Task: estimate the LAK on r2SCAN geometries result for an O atom (bonded to 2 In and 1 Zn; to 3 In and 1 Zn without the defect; 2.75 Å from the defect) at an O vacancy holding one H (charge -1; as H on metal; the missing O was bonded to 1 In, 1 Ga and 2 Zn; nearest metals Ga at 2.0 Å, In at 2.1 Å, Zn at 2.3 Å, Zn at 2.4 Å and In at 3.6 Å) in amorphous-phase InGaZnO4 (remark: such values missed their lab check; a learned potential made the glass; it may ionize in a larger cell; metals trap two of the electrons, and in HSE06 such forms are almost never as stable as charge +1; the sign means little, as η is near 1).
Answer: ¹⁷O quadrupole coupling C_Q (eQV_zz/h) 1.72 MHz